Simulation summary

We ran r2SCAN+rVV10 on OH substituting for Te in freestanding monolayer 2H-MoTe2 (remark: the same atoms are lower as another defect; such values missed their lab check) and found that its trap level Et − Ev (+/0) is 0.73 eV, its trap depth Ec − Et (+/0) is 0.44 eV, its position of the +1/0 defect transition level relative to E_vac is -4.34 eV, its trap level Et − Ev (0/-) is 1.19 eV, its trap depth Ec − Et (0/-) is -0.02 eV and its position of the 0/-1 defect transition level relative to E_vac is -3.89 eV.
When the divacancy (V_Si–V_Si) in Si (lowest-energy configuration for each charge state) is calculated with DD-r2SCAN (remark: the spin is unsure), the trap level Et − Ev (0/-) is 0.71 eV, the pressure derivative of the (0/-1) level position above the valence-band maximum is 8 meV/GPa and the pressure coefficient of EC − ε(0/-1) is -25 meV/GPa.
We ran DD-r2SCAN on the complex formed by a F substitutional on O and a Si substitutional on Hf (F_O–Si_Hf) in monoclinic HfO2 (P21/c) (lowest-energy configuration for each charge state) (remark: its two charges lie on unlike sites or axes; not checked against measurements) and found that its trap level Et − Ev (0/-) is 5.45 eV, its pressure derivative of the (0/-1) level position above the valence-band maximum is 50 meV/GPa and its pressure coefficient of EC − ε(0/-1) is -43 meV/GPa.
When Au adatom on freestanding monolayer 1T-SnS2 is calculated with r2SCAN+rVV10+SOC (remark: depends on the cell's size; such values missed their lab check), the trap level Et − Ev (0/-) is 2.06 eV, the trap depth Ec − Et (0/-) is -0.10 eV and the position of the 0/-1 defect transition level relative to E_vac is -5.05 eV.
When an extra Ga atom in porous organosilicate glass (SiCOH) with two methyl groups to three Si (mean over cells' lowest sites) is calculated with HSE06 on r2SCAN geometries (remark: not checked against measurements; the glass is a bond-switching model), the trap level Et − Ev (2+/+) is 0.08 eV and the trap level Et − Ev (+/0) is 4.91 eV.
We ran HISS on a Mn substitutional on Zn (Mn_Zn) in ZnO (overall spin moment 4 μB when the defect charge is +1, 5 μB when it is 0) (remark: this method missed its lab check) and found that its trap level Et − Ev (+/0) is 1.31 eV and its trap depth Ec − Et (+/0) is 2.15 eV.
When a Co substitutional on Si (Co_Si) in 4H-SiC (lowest-energy configuration for each charge state) is calculated with DFT (r2SCAN) (remark: the spin is unsure; not checked against measurements), the trap level Et − Ev (-/2-) is 1.66 eV, the pressure derivative of the (-1/-2) level position above the valence-band maximum is 7 meV/GPa and the pressure coefficient of EC − ε(-1/-2) is -4 meV/GPa.
When an Ir substitutional on Ge (Ir_Ge) in tetragonal GeSi3 (P-4m2) (atomically ordered alloy) is calculated with r2SCAN with HSE06 band edges (remark: spin-orbit coupling matters here, and is left out; less sure for a partly filled d or f shell; a charge may not be stable; this method missed its lab check), the trap level Et − Ev (0/-) is 0.84 eV and the trap depth Ec − Et (0/-) is 0.08 eV.